Simulation summary

crystal & symmetry & functional & remark & result \\
\hline
AlInO₄Sr & #11 & r2SCAN & - & calculated band gap 3.02 eV \\
Mn2FeWO6 & P1 & r2SCAN+U & the magnetic order is undecided & total magnetic moment per atom 0.60 μ_B/atom \\
BeN₂Si & #115 & r2SCAN & - & bulk modulus K 247 GPa \\
Ag₃Ba₃V₄ & #2 & r2SCAN & - & volume 27.8 Å³ per atom \\